Crystal	Space group	Functional	4d orbital population per Y atom (occupied states)	E_F-referenced center of mass of the occupied Y 4d partial DOS [eV]	5s orbital population per Sn atom (occupied states)	E_F-referenced center of mass of the occupied Sn 5s partial DOS [eV]	5p orbital population per Sn atom (occupied states)	E_F-referenced center of mass of the occupied Sn 5p partial DOS [eV]
Y2Sn3	P4/m	DFT (r2SCAN)	2.2	-2.13	1.4	-7.32	2.7	-2.53